Simulation summary

With rVV10, we obtain for Li₂B₄O₇ in I4₁cd a G_iso of 43.5 GPa, an orientation-averaged Young's modulus of 96.4 GPa, a ν (polycrystalline) of 0.109, a C11 of 129 GPa, a C12 of -2.8 GPa and a C13 of 25.0 GPa. When it is measured, the C11 is 128.4 GPa (single crystal, 298 K), the C12 is 0.5 GPa (single crystal) and the C13 is 30 GPa (single crystal). Calculations on BaMnF4 in Cmc21 with rVV10 yield a C33 of 62.0 GPa, a C44 of 18.3 GPa and a C66 of 22.4 GPa.